Simulation summary

- InGa₂AlO₆ (space group P-1, #2): G0W0@r2SCAN (with r2SCAN's spin-orbit coupling added) calculated minimum direct band gap (G0W0+SOC) 4.95 eV, calculated G₀W₀+SOC gap difference E_g(direct) − E_g(fundamental) 0.02 eV